Calculated properties

1. ZrTa2Ti3 (P4/mmm): MS1 volume 18.4 Å³/atom
2. Sc2TeS (R3m), (11-20) biaxial strain, ε = +1%: PET-OMat-S (machine-learned potential) volume 21.6 Å³/atom